Formula  Symmetry  Case  Method  Remark  Result  measured
Al4Mg8Ca  C2/m  point defect Ca(Mg)^0 (14-fold site), relative to the pure elements, supercell of 26 atoms  r²SCAN  -  defect formation energy 0.01 eV  -
W6Ta5Hf  C2/m  point defect O(i)^0, relative to the pure elements, supercell of 24 atoms  HSE  doubtful: it includes the strain energy of another functional's geometry  defect formation energy -3.47 eV  -
orthorhombic barium vanadium sulfide(110) slab  -  17.2 Å thick film  HSE  doubtful: it includes the strain energy of another functional's geometry  surface energy 0.28 J m-2  -
SnS2 (tin disulfide)  I4_1/amd  point defect Li(Sn), 1/8 substitution  GGA-PBEsol  -  computed maximum gap around the Fermi energy 0.752 eV; computed energy of the lowest unoccupied state relative to the highest occupied state 0.000 eV  undoped SnS2 (P-3m1): band gap = 2.31 eV
ordered YP0.8Sb0.2(11-20) slab  R-3m  8.0 Å thick film  r²SCAN+SOC  -  density of electronic states g(E) within roughly 0.2 eV on either side of the Fermi level 0.120 states/eV per atom  -
SrS3  Aea2  (100) surface, 10.1 Å film  MS-B86bl  doubtful: this method may have relaxed the cell to another structure than the given one  valence band maximum below the vacuum level 4.77 eV  -
NiPt3Fe4(110) slab  P4/mmm  5.6 Å thick film  HSEsol  -  net magnetic moment μ 1.92 μB per atom  -
AlNiScN(100) slab  P4/nmm  9.9 Å thick film  LDA  doubtful: it includes the strain energy of another functional's geometry  surface energy 1.96 J m-2  -